Computed values

hexagonal ReB₂(10-10) surface, film 7.6 angstroms in thickness by PET-OMat-S (machine-learned potential) → surface energy 3.1 J m⁻²
Cu₃Al(010) surface in P2₁/m, film 5.4 angstroms in thickness by PET-OMAD-S (machine-learned potential) → surface energy 1.7 J m⁻²
CuGaO2 in Pna21, (100) surface, 8.0 Å film by MACE-MPA-0 (machine-learned potential) → surface energy 0.6 J m⁻²
rutile (TiO₂), (110) facet, film 6.4 angstroms in thickness by PET-MAD-S 1.6+D3(BJ) (machine-learned potential) → surface energy 0.8 J m⁻²; vs expt.: TiO2 (rutile, P42/mnm): mean surface energy 2.2 J/m² (anhydrous surface)
ThPd in Pnma, (001) surface, 5.8 Å film by r2SCAN → surface energy 1.4 J m⁻²
NaNO₂(110) surface in Imm2, film 8.9 angstroms in thickness by PBE → surface energy 0.2 J m⁻²
KF in Fm-3m, (001) surface, 10.6 Å film by r2SCAN (remark: doubtful: it includes the strain energy of another functional's geometry) → surface energy 0.2 J m⁻²
SnGe₂SeTe₂(11-20) surface in P3m1, film 4.1 angstroms in thickness by PET-OMAD-S (machine-learned potential) → surface energy 0.3 J m⁻²
Ta₂WCN₂(010) surface in Amm2, film 4.6 angstroms in thickness by PBEsol (remark: doubtful: it includes the strain energy of another functional's geometry) → surface energy 3.6 J m⁻²
K₂PdO₂(010) surface in Immm, film 10.5 angstroms in thickness by MACE-MPA-0 (machine-learned potential) → surface energy 0.4 J m⁻²
fcc Ni(001) surface, film 5.3 angstroms in thickness by PBEsol (remark: doubtful: it includes the strain energy of another functional's geometry) → surface energy 2.6 J m⁻²; vs expt.: Ni (Fm-3m): mean surface energy 2.28 J/m²
orthorhombic tridymite (SiO₂) in C222₁, (110) facet, film 4.4 angstroms in thickness by PBE → surface energy 0.5 J m⁻²; vs expt.: SiO2 (amorphous): mean surface energy 0.26 J/m² (296 K, total surface energy, anhydrous, heat of solution)
TiVC₂(11-20) surface in R-3m, film 7.5 angstroms in thickness by PBE → surface energy 3.2 J m⁻²
SnPtSe₄(110) surface in Imma, film 5.4 angstroms in thickness by PET-OMat-S (machine-learned potential) → surface energy 0.4 J m⁻²
CdSiAs₂(11-20) surface in R3m, film 4.1 angstroms in thickness by PBEsol → surface energy 0.3 J m⁻²
Pb₅SSe₄(100) surface in Immm, film 8.7 angstroms in thickness by PBE → surface energy 0.2 J m⁻²